Calculated properties

HSE06 run on wurtzite zinc oxide [P63mc, No. 186], V_Zn–Si_Zn complex, in its lowest form at each charge (remark: its two charges lie on unlike sites or axes; not checked against measurements) finished: (2+/+) defect level above the top of the valence band = 0.09 eV, pressure coefficient of the (+2/+1) charge transition level with respect to the valence band edge = -24 meV/GPa, pressure dependence of the (+2/+1) level depth below EC, d(EC − ET)/dP = 40 meV/GPa
dielectric-dependent range-separated hybrid r²SCAN run on O replacing one S atom in isolated 1L puckered GeS (remark: the defect holds the carrier little better than the perfect sheet does; the same atoms are lower as another defect; such values missed their lab check) finished: (2+/0) defect level above the top of the valence band = -0.35 eV, (2+/0) defect level below the bottom of the conduction band = 3.81 eV, vacuum-referenced (+2/0) charge transition level = -6.49 eV
HSE06 run on monoclinic ordered Sc0.125Al0.875N [Cm, No. 8], La_Sc, an ordered alloy (remark: less sure for a partly filled d or f shell; a charge may not be stable; the carriers may be the host's own; the host's gap may be too narrow) finished: (2+/+) defect level above the top of the valence band = 0.18 eV, (2+/+) defect level below the bottom of the conduction band = 5.20 eV
dielectric-dependent range-separated hybrid r²SCAN run on Ti on S's site in free-standing monolayer 1T-SnS2 (remark: the same atoms are lower as another defect; an unsure charge correction; such values missed their lab check) finished: (2+/+) defect level above the top of the valence band = 1.24 eV, (2+/+) defect level below the bottom of the conduction band = 2.34 eV, vacuum-referenced (+2/+1) charge transition level = -6.78 eV
HSE06 run on wurtzite gallium nitride, Ni_i, in its lowest form at each charge (remark: not checked against measurements) finished: (+/0) defect level above the top of the valence band = 2.38 eV, pressure coefficient of the (+1/0) charge transition level with respect to the valence band edge = 11 meV/GPa, pressure dependence of the (+1/0) level depth below EC, d(EC − ET)/dP = 27 meV/GPa
DD-RSH-CAM run on anatase (titanium dioxide), P_O (remark: an unsure finite-size correction; this method missed its lab check) finished: (7+/5+) defect level above the top of the valence band = 3.95 eV, (7+/5+) defect level below the bottom of the conduction band = 0.71 eV
r²SCAN with HSE06 band edges run on t-zirconia, Mn_i (remark: a lower state may be missing; less sure for a partly filled d or f shell; the host's gap may be too narrow) finished: (0/-) defect level above the top of the valence band = 5.59 eV, (0/-) defect level below the bottom of the conduction band = 0.12 eV
r²SCAN with HSE06 band edges run on α-silicon nitride, K_Si, on the 6c site with 4 N neighbours at a mean 1.74 Å (remark: an unsure finite-size correction; the host's gap may be too narrow) finished: (2-/3-) defect level above the top of the valence band = 3.48 eV, (2-/3-) defect level below the bottom of the conduction band = 2.66 eV
DD-RSH-CAM run on B-tantalum pentoxide [C2/c, No. 15], H_i (remark: a lower state may be missing; a charge may not be stable; not checked against measurements) finished: (+/0) defect level above the top of the valence band = 5.02 eV, (+/0) defect level below the bottom of the conduction band = 0.63 eV, (0/-) defect level above the top of the valence band = 5.25 eV, (0/-) defect level below the bottom of the conduction band = 0.40 eV
DD-r²SCAN run on wurtzite aluminum nitride [P63mc, No. 186], O_N–B_Al complex, in its lowest form at each charge (remark: not checked against measurements) finished: (0/-) defect level above the top of the valence band = 5.75 eV, pressure coefficient of the (0/-1) charge transition level with respect to the valence band edge = 16 meV/GPa, pressure dependence of the (0/-1) level depth below EC, d(EC − ET)/dP = 28 meV/GPa
HISS run on monoclinic hafnium oxide [P21/c, No. 14], Hg_Hf, net spin 1 μB at charge -3 and 0 μB at charge -4, in a metastable form at charge -4 (remark: one charge is never the lowest (negative U); this method missed its lab check) finished: (3-/4-) defect level above the top of the valence band = 5.77 eV, (3-/4-) defect level below the bottom of the conduction band = 0.80 eV
r²SCAN+rVV10 with spin–orbit coupling run on interstitial C inside the layer in free-standing monolayer InSe (remark: the same atoms are lower as another defect; such values missed their lab check) finished: (+/0) defect level above the top of the valence band = 0.58 eV, (+/0) defect level below the bottom of the conduction band = 1.47 eV, vacuum-referenced (+1/0) charge transition level = -5.66 eV, (0/-) defect level above the top of the valence band = 1.44 eV, (0/-) defect level below the bottom of the conduction band = 0.61 eV, vacuum-referenced (0/-1) charge transition level = -4.80 eV
r2SCAN run on 4H-silicon carbide, O_i–B_C complex, in its lowest form at each charge (remark: one charge would lose its carrier to a band; not checked against measurements) finished: (2+/+) defect level above the top of the valence band = -0.18 eV, pressure coefficient of the (+2/+1) charge transition level with respect to the valence band edge = 3 meV/GPa, pressure dependence of the (+2/+1) level depth below EC, d(EC − ET)/dP = 0 meV/GPa
r²SCAN+rVV10 with spin–orbit coupling run on Ir on Pt's site in free-standing monolayer 1T-PtS2 (remark: such values missed their lab check) finished: (+/0) defect level above the top of the valence band = -0.20 eV, (+/0) defect level below the bottom of the conduction band = 2.22 eV, vacuum-referenced (+1/0) charge transition level = -6.80 eV, (0/-) defect level above the top of the valence band = 0.96 eV, (0/-) defect level below the bottom of the conduction band = 1.05 eV, vacuum-referenced (0/-1) charge transition level = -5.64 eV
dielectric-dependent range-separated hybrid r²SCAN run on palladium atom replacing molybdenum in a free-standing 2H-MoTe2 monolayer (remark: such values missed their lab check) finished: (0/-) defect level above the top of the valence band = 1.23 eV, (0/-) defect level below the bottom of the conduction band = 0.67 eV, vacuum-referenced (0/-1) charge transition level = -4.17 eV
DD-PBE0 on r²SCAN geometries run on an extra Ga atom in amorphous Al2O3, mean over cells' lowest sites (remark: not checked against measurements; a learned potential made the glass; charge or spin leaves the guest in some cells; an electronic state is unsure) finished: (+/0) defect level above the top of the valence band = 6.04 eV